Crystal, Space group, Case, Theory, Remark, Result
BaLaPd2Ga2, P-3m1, "Au(Pd) defect, 1 in every 8 substituted", MS0, -, electronic density of states near the Fermi level (within about 0.4 eV) 0.772 states/eV per atom
L12 Ni3Al, -, "Ge(Al) defect, dopant: Ge, 25%", PBEsol, -, electronic density of states near the Fermi level (within about 0.4 eV) 0.923 states/eV per atom; electron spin polarization in an energy window around EF -19.71 %; cell spin magnetic moment 2.167 Bohr magnetons; largest single-site spin moment (m_max) 0.196 Bohr magnetons
SrLaAs2O8, I-4, "Pb substituting for As (site 1 of 2), 1 in 4", r2SCAN, -, electronic density of states near the Fermi level (within about 0.4 eV) 0.827 states/eV per atom
4Hc-TaSe2, P63mc, "I substituting for Se (site 2 of 4), 1 in 24", OFR2, -, electronic density of states near the Fermi level (within about 0.4 eV) 0.648 states/eV per atom
NbRhCo4, F-43m, "V(Co)⁰ defect, simulation box of 24 atoms", PBEsol, -, electronic density of states near the Fermi level (within about 0.4 eV) 1.277 states/eV per atom; electron spin polarization in an energy window around EF -50.42 %; cell spin magnetic moment 21.54 Bohr magnetons; largest single-site spin moment (m_max) 1.470 Bohr magnetons
Co4In4Sn2BiSb, Pm, -, r2SCAN, -, electronic density of states near the Fermi level (within about 0.4 eV) 0.707 states/eV per atom; alloy formation enthalpy from the R3m parent compounds Co2In2SnSb and Co2In2SnBi 0.903 meV atom⁻¹
Rh2Al5, P6_3/mmc, "Mo(Rh) defect (12-fold site), 1 in every 8 substituted", r2SCAN, -, electronic density of states near the Fermi level (within about 0.4 eV) 0.300 states/eV per atom
CoCuAgAl2, Cmcm, -, LDA, -, electronic density of states near the Fermi level (within about 0.4 eV) 0.798 states/eV per atom; electron spin polarization in an energy window around EF -54.67 %; largest single-site spin moment (m_max) 1.537 Bohr magnetons
Ti2AlC MAX phase, P6_3/mmc, -, r²SCAN-L, -, electronic density of states near the Fermi level (within about 0.4 eV) 0.396 states/eV per atom
RhPdCu6, P4/mmm, "Rh(Pd)⁰ defect, simulation box of 32 atoms", r2SCAN, -, electronic density of states near the Fermi level (within about 0.4 eV) 0.689 states/eV per atom
HfNb2P, Cmcm, "Zr(Hf) defect, 1 in every 6 substituted", r2SCAN, -, electronic density of states near the Fermi level (within about 0.4 eV) 0.459 states/eV per atom
VFeIrRh, I-4m2, "Mo(Fe) defect, 1 in every 8 substituted", PBEsol, doubtful, electronic density of states near the Fermi level (within about 0.4 eV) 0.916 states/eV per atom; electron spin polarization in an energy window around EF -2.87 %; cell spin magnetic moment 1.547 Bohr magnetons; largest single-site spin moment (m_max) 2.375 Bohr magnetons
Ti2W2N3, I4/mmm, "P(N) defect (next to 4 Ti and 2 W), 1 in every 15 substituted", HISS, -, electronic density of states near the Fermi level (within about 0.4 eV) 0.260 states/eV per atom
Mg2ZrSc5Ru4, I4/mmm, -, rMS-RPBEl, -, electronic density of states near the Fermi level (within about 0.4 eV) 0.482 states/eV per atom
Pt4NiPd3Au4Ga4, I4mm, -, PBEsol, -, electronic density of states near the Fermi level (within about 0.4 eV) 0.302 states/eV per atom; polycrystalline shear modulus in the Voigt-Reuss-Hill approximation 52.22 GPa; E_Hill 143.9 GPa; highest Gamma-point phonon wavenumber of the calculated cell 255.7 cm⁻¹; alloy formation enthalpy from the P4mm parent compounds PtPdAuGa and PtNiAuGa 9.231 meV atom⁻¹; ν (Hill average) 0.378
Rh2PdAl3, P4/mmm, -, HSE06, -, electronic density of states near the Fermi level (within about 0.4 eV) 0.236 states/eV per atom
HfZr3Se6Te2, P3m1, "V(Se)⁰ defect (site 2 of 6), simulation box of 36 atoms", r2SCAN, -, electronic density of states near the Fermi level (within about 0.4 eV) 0.338 states/eV per atom
YAuSi, P6_3/mmc, "Sn(Si) defect, 1 in every 8 substituted", r2SCAN, -, electronic density of states near the Fermi level (within about 0.4 eV) 0.397 states/eV per atom
Cr2Te2BrI, -, two-dimensional crystal, PBEsol, -, electronic density of states near the Fermi level (within about 0.4 eV) 0.258 states/eV per atom; electron spin polarization in an energy window around EF 74.47 %; largest single-site spin moment (m_max) 3.051 Bohr magnetons
Zr6C2O, Pnnm, -, SCAN+rVV10, -, electronic density of states near the Fermi level (within about 0.4 eV) 0.705 states/eV per atom
MgLaRu2Ge2, P4mm, -, r2SCAN, -, electronic density of states near the Fermi level (within about 0.4 eV) 0.388 states/eV per atom
V13Mo3, Amm2, "Vac(V)⁰ defect (site 3 of 7), simulation box of 32 atoms", HSEsol, -, electronic density of states near the Fermi level (within about 0.4 eV) 0.990 states/eV per atom
ZrNbCo4, F-43m, "V(Co)⁰ defect, simulation box of 24 atoms", TM, doubtful, electronic density of states near the Fermi level (within about 0.4 eV) 1.374 states/eV per atom; electron spin polarization in an energy window around EF -13.93 %; cell spin magnetic moment 5.081 Bohr magnetons; largest single-site spin moment (m_max) 1.072 Bohr magnetons
Ti3W3Al2C4, P3m1, "Mo(Ti) defect (site 3 of 3), dopant: Mo, 16.7%", LDA, -, electronic density of states near the Fermi level (within about 0.4 eV) 0.491 states/eV per atom
LuFe4Cu3O12, Im-3, -, r2SCAN, doubtful, electronic density of states near the Fermi level (within about 0.4 eV) 0.220 states/eV per atom; electron spin polarization in an energy window around EF 23.54 %; largest single-site spin moment (m_max) 3.455 Bohr magnetons
YRhPtSi2, I-4m2, -, PBEsol, -, electronic density of states near the Fermi level (within about 0.4 eV) 0.499 states/eV per atom
Ba5SnGe2, Fmmm, -, optB88-vdW, -, electronic density of states near the Fermi level (within about 0.4 eV) 0.597 states/eV per atom
alpha′-Ag3In, -, "Pt(In) defect, 1 in every 8 substituted", PBEsol+SOC, -, electronic density of states near the Fermi level (within about 0.4 eV) 0.298 states/eV per atom
V5S8, C2/m, "Mo substituting for V (site 2 of 3), 1 in 10", r²SCAN+D3(BJ), doubtful, electronic density of states near the Fermi level (within about 0.4 eV) 0.354 states/eV per atom; electron spin polarization in an energy window around EF 62.76 %; largest single-site spin moment (m_max) 1.857 Bohr magnetons
RuPtAl2, P4/mmm, "Pd(Pt) defect, 1 in every 8 substituted", PBEsol, -, electronic density of states near the Fermi level (within about 0.4 eV) 0.200 states/eV per atom
CoNiSi, Pnma, "Mg(Si) defect, 1 in every 8 substituted", PBEsol, "doubtful: the average over energy may be far from the value at the Fermi level itself, and can even change the other way", electronic density of states near the Fermi level (within about 0.4 eV) 0.865 states/eV per atom
ZrSn3S5Te3, P3m1, "As(S) defect (site 1 of 5), 1 in every 15 substituted", r²SCAN+SOC, -, electronic density of states near the Fermi level (within about 0.4 eV) 0.228 states/eV per atom